We ran HSE on Hf2 N6 Y1 Zr3 (space group C2/m) and found that its computed electronic band gap is 0.00 eV.